Simulation summary

Within optB88-vdW//r2SCAN+rVV10, the reaction SiMe3(NMe2) → C5H14NSi* + H* (by C-H scission; SiMe3(NMe2) = (dimethylamino)trimethylsilane) on bare Cu(110) slab (surface cell area 1.08 nm²) (remark: r2SCAN+rVV10 missed its lab check on barriers) is found to have a reaction barrier from the adsorbed state of 1.15 eV and an apparent barrier (transition state vs. separated reactants) of 0.12 eV.
gas-phase ligand exchange between ScBr3 and AlH3 to form ScHBr2 and AlH2Br was studied in PBE0-D3(BJ)//ωB97X-D3(BJ) (remark: not checked against measurements), where its ΔHr(T = 298 K) equals 61.2 kJ mol⁻¹.
B4-type AlN with 25% of its cation sites occupied by Y, columnar dopant ordering along the c axis (zero stress, Al36Y12N48 supercell, homogeneous polarization switching via the layered hexagonal phase) was studied in PBEsol (remark: not checked against measurements), where its ferroelectric switching barrier equals 256.2 meV per formula unit and its end-point energy difference of the switching path (final minus initial) at fixed dopant arrangement equals 0.0 meV per formula unit.
Ru single atom on pristine 1H-phase WS2 monolayer, free-standing was studied in rev-vdW-DF2 on r2SCAN+rVV10 geometries (remark: not checked against measurements; assumes that the spin changes freely), where its energy barrier for passing through the monolayer from the landing site equals 3.89 eV.
a short-circuited SrNbO3/PbTiO3/SrNbO3 (001) capacitor with a tetragonal P4mm film and SrO-terminated electrodes (17 cation planes thick, ending in TiO2, cubic perovskite SrNbO3 strained to fit the film, abrupt single-domain model, planes counted from the interface that the polarization points away from) was studied in r2SCAN+rVV10 (remark: not checked against measurements), where its mean net Bader charge on the cations of cation layer 7 equals 2.28 e, its mean net Bader charge on the cations of cation layer 8 equals 1.43 e, its mean net Bader charge on the cations of cation layer 9 equals 2.28 e, its mean net Bader charge on the cations of cation layer 10 equals 1.43 e, its mean net Bader charge on the cations of cation layer 11 equals 2.28 e and its mean net Bader charge on the cations of cation layer 12 equals 1.42 e.
Within r2SCAN-D4//ωB97X-D3(BJ), gas-phase dissociative electron capture by [SiH2(thf)] producing a free H atom and [SiH(thf)]⁻ in the form of a weakly bound ion–molecule complex (thf: tetrahydrofuran) (remark: not checked against measurements) is found to have a 0 K thermochemical limit for the reaction of 2.40 eV.
the gas-phase dissociative electron attachment e⁻ + iBu → Me2C=CH2 + H⁻ (parent molecule: isobutyl radical) was studied in PBE0-D3(BJ)//ωB97X-D3(BJ) (remark: not checked against measurements), where its 0 K thermochemical limit for the reaction equals 0.76 eV.
Vacancy-mediated Ti diffusion on the Ga sublattice in monoclinic Ga2O3 (path: the lowest for long-range travel along one line, charge -2) was studied in HSE06 (remark: not checked against measurements), where its diffusion barrier equals 2.59 eV, its migration volume (positive if pressure raises the barrier) equals 4.6 Å3, its dE_m/dε for in-plane biaxial strain, (001) plane (ε > 0 in tension) equals -9 meV/% and its change in migration barrier per unit tensile strain, uniaxial stress along [100] equals 70 meV/%.